Calculated properties

[DD-r2SCANH] monocalcium aluminate (No. 11), Nb(Al) (site 2 of 2), 1 in 8 (remark: doubtful: differences from other cells or methods may come from unequal k-meshes, smearings or other settings): largest spin moment on one atom = 1.039 μB
[PBEsol+DMFT] YCo2In (No. 51), (001)-oriented surface, 14.1 Å film: largest lasting moment of a d shell in the paramagnet = 0.625 μB, largest instantaneous moment of a d shell = 1.547 μB, mass enhancement of the quasiparticles = 1.873